DFT results

Calculations on Ca₂FeRu₃Si₂P₂ [C2] with mBEEF (remark: doubtful: it includes the strain energy of another functional's geometry) yield an enthalpy of mixing ΔH_mix from the I4mm end members CaFe₂SiP and CaRu₂SiP of 13.75 meV per atom.